Computed values

MoF6 adsorbed on amorphous HfO2 with 6.7 F per nm², coverage 0.84 per nm², intact
functional: r2SCAN+rVV10
remark: one small patch, and a learned potential made the glass; the surface is metastable, as it has a lower form; a bond of the surface opens
deformation energy of the substrate: 5.10 eV
molecular deformation energy on adsorption: 4.10 eV
interaction energy between the distorted adsorbate and distorted surface: -10.92 eV
nonlocal dispersion contribution to the adsorption energy: -0.45 eV